Bi4Sb4Se5STe6 (Pm) by PBE+D3(BJ) (remark: doubtful: the gap is so narrow that the bands may be inverted) → hole mass (harmonic mean over directions) 0.179 m_e
ScGa2AlO6 (R3), neutral gallium vacancy (V_Ga) (site 2 of 2), 40-atom host supercell, chemical potentials taken from the elemental phases by PET-OMat-S (machine-learned potential) → defect formation energy 7.91 eV
Ba2ZrTiO6 (Fm-3m), neutral Ti-on-Zr antisite, 40-atom cell by PBEsol → mean outward shift of the defect site's first shell of neighbours -0.075 Å, largest shift of a host atom 0.155 Å
NbFeB (P31m), neutral boron vacancy (V_B) (6-fold site), 27-atom host supercell, chemical potentials taken from the elemental phases by PET-OMat-S (machine-learned potential) → defect formation energy 2.25 eV
HfTiSe2Te2 (Pm), 2D sheet, 1-layer-thick film by LDA → density of states within about 0.2 eV of the Fermi level 0.345 states/eV per atom
BaEuTi2O6 (I-42m) by PBEsol+U (remark: doubtful: it includes the strain energy of another functional's geometry) → energy of mixing from EuTiO3 and BaTiO3 in the I4/mcm structure 10.62 meV/atom
Nb3W5 (Im-3m) by PBE → density of states within about 0.4 eV of the Fermi level 0.492 states/eV per atom, highest zone-centre vibration of the computed cell 257.8 cm⁻¹
NbW3S7Se (P3m1), neutral sulfur vacancy (V_S) (site 7 of 7), 36-atom host supercell, chemical potentials taken from the elemental phases by r2SCAN (remark: doubtful: it includes the strain energy of another functional's geometry) → defect formation energy 2.43 eV
YScAlN3(11-20) (P3m1), thickness t = 4.8 Å by PBEsol → electron affinity 2.86 eV
ZnZr2(101) (I4/mmm), thickness t = 6.3 Å by PET-OMat-S (machine-learned potential) → surface energy 1.61 J/m2
Li5Mg(10-10) (P-62m), thickness t = 13.7 Å by RPBE → density of states within about 0.2 eV of the Fermi level 0.533 states/eV per atom
Na2CaOF2 (P4/mmm), Ag substituting for Ca, under +1% of biaxial strain in the (001) plane (on the ordered crystal's own axes), 1 in 4 by PBEsol → largest spin moment on one atom 0.434 μB
NbMo2(0001) (P-3m1), thickness t = 14.0 Å by PBE → surface energy 3.09 J/m2
Mg2CdZnS4 (R-3m) by PBE+D3(BJ) → theoretical widest gap near the Fermi level 1.327 eV, theoretical gap between filled and empty levels 1.327 eV
C15 ZrV2 (Fd-3m), hafnium substitutional on zirconium (Hf_Zr), sublattice concentration 1/8 by r2SCAN → lattice constant a 7.333 Å, mean distance from the doped site to its 16 nearest neighbours 3.047 Å, change in volume per atom -0.174 %
KNa (Pm-3m) by PBEsol → density of states within about 0.4 eV of the Fermi level 0.589 states/eV per atom, shear modulus (Hill average) 2.20 GPa, Young's modulus (Hill average) 5.81 GPa, Poisson's ratio (Hill average) 0.319